Formula	Symmetry	Theory	Result	observed
tetragonal Ba2Pd3AgGe4	P-4m2	DFT (r2SCAN)	C_abs/V of a small sphere in water (400–700 nm) 35 μm²/μm³; C_abs/V of a small sphere in water (700–1350 nm) 5.2 μm²/μm³	-
NaCl-type gallium nitride	-	hybrid DFT (HSE06)	theoretical smallest valence-to-conduction band separation at the same k-point 4.15 eV; theoretical E_g^SOC 1.90 eV	GaN (P63mc): band gap = 3.42 eV (direct); GaN (hexagonal, P63mc): band gap = 3.44 eV (298 K)